DFT results

[LDA] Zn3RhCa2 (R-3m): average DOS within approximately ±0.4 eV of the Fermi level = 0.600 states/eV per atom
[PBEsol0] ZnHgBeS3 (Imm2), Sb_S (next to 2 Be), 1-in-15 replacement: theoretical energy separation between the highest filled and lowest empty states = 1.373 eV, total spin moment ms of the cell = 1 Bohr magnetons, highest spin moment of any atom = 0.177 Bohr magnetons
[HSE06] Sn3Zr5N (P63/mcm), Zr_i^{×}, supercell of 36 atoms: average DOS within approximately ±0.4 eV of the Fermi level = 0.403 states/eV per atom
[PBEsol] Ni3GeSe4 (I-42m), (100) surface plane, 8.1 Å slab: work function = 4.70 eV
[LDA] CoSi4 (P3121), As_Si (site 2 of 3), 1-in-24 replacement: average DOS within approximately ±0.4 eV of the Fermi level = 0.228 states/eV per atom
[HSE06] CsBC2F8 (P21/m), (010) surface plane, 11.3 Å slab: E_vac − E_CBM = 0.94 eV
[PBEsol] Pb3MgS4 (R-3m), (10-10) surface plane, 5.8 Å slab: valence band maximum below the vacuum level = 4.65 eV
[HSE12] CuPdBiSe3 (P212121), (010) surface, 7.9 Å film: valence band maximum below the vacuum level = 5.85 eV
[r2SCAN] Rh3Ir3Sc2B4 (P2/m), Pt_Rh (site 1 of 3), 1-in-6 replacement: a = 5.336 Å, unit cell dimension b = 3.087 Å, unit-cell parameter c = 9.320 Å, avg. dopant–NN distance (4 neighbors) = 2.213 Å, ΔV/V (per-atom volumes) = 0.663 %
[HISS] ordered CdS0.6Se0.4 (Imm2), (100) surface plane, 8.4 Å slab (remark: doubtful: it includes the strain energy of another functional's geometry): specific surface energy = 0.40 J m-2
[r2SCAN] Zn3Co2Sr (P6/mmm), V_Sr^{×}, supercell of 36 atoms (remark: doubtful): total spin moment ms of the cell = 0.015 Bohr magnetons
[HSE06] ordered Ca3Ga0.5Al0.5 (I4/mmm), (100) surface plane, 10.5 Å slab: average DOS within approximately ±0.2 eV of the Fermi level = 0.608 states/eV per atom
[PBEsol+DMFT] CuRh2O4 (Fd-3m): maximum long-time d-shell magnetic moment in the paramagnetic phase = 0.000 Bohr magnetons, maximum equal-time d-shell moment = 0.197 Bohr magnetons
[r2SCAN] bcc Au, Co_Au, x_Co = 1.85%: total spin moment ms of the cell = 2.091 Bohr magnetons, highest spin moment of any atom = 2.117 Bohr magnetons
[r2SCAN] Cu3Ni2Pt (R-3m), (0001) surface plane, 6.3 Å slab: ⟨dNN⟩ = 2.526 Å, film thickness (nucleus to nucleus) = 4.114 Å, shortest nearest-neighbor distance = 2.524 Å
[HSE06] Pd2BaGeAs (I4/mmm), Ge_As^{×}, supercell of 30 atoms: average DOS within approximately ±0.4 eV of the Fermi level = 0.332 states/eV per atom
[HISS+SOC] IrF3 (R-3c), (11-20) surface plane, 4.9 Å slab (remark: doubtful: it includes the strain energy of another functional's geometry): specific surface energy = 1.29 J m-2
[PBEsol] Cu2Al2Se3Te (C2): ΔHf = -0.51 eV per atom
[r2SCAN+D3(BJ)] In2SeS (P63mc), sheet, 4 layers: ⟨dNN⟩ = 2.583 Å, thickness between the outermost atoms = 29.98 Å, average spacing between adjacent layers = 8.226 Å
[r2SCAN] Ag2SbBS4 (Pmn21): a = 8.464 Å, unit cell dimension b = 6.431 Å, unit-cell parameter c = 6.018 Å
[optB88-vdW] RhIr2Mg6, (0001)-cut slab, with a thickness of about 8 Å, orientation given in the ordered crystal's own axes: average DOS within approximately ±0.2 eV of the Fermi level = 0.428 states/eV per atom
[r2SCAN] Al2Cu2Ni (R3m), V_Al^{×} (next to 6 Al and 6 Cu), supercell of 35 atoms: average DOS within approximately ±0.4 eV of the Fermi level = 0.447 states/eV per atom
[r2SCAN+D3(BJ)] ordered WSe0.5Te1.5 (Pm), nanosheet, layer count 4: ⟨dNN⟩ = 2.651 Å, thickness between the outermost atoms = 25.18 Å, average spacing between adjacent layers = 7.082 Å
[PBEsol] Zn7Ta6 (R-3m), (10-11) surface plane, 12.8 Å slab: average DOS within approximately ±0.2 eV of the Fermi level = 0.744 states/eV per atom